Al2Ir3Mn (space group P4/mmm, no. 123) was studied in r2SCAN, where its elastic modulus c11 equals 387 GPa, its elastic modulus c12 equals 169 GPa, its elastic modulus c13 equals 166 GPa, its elastic modulus c33 equals 368 GPa, its elastic modulus c44 equals 146 GPa and its elastic modulus c66 equals 144 GPa.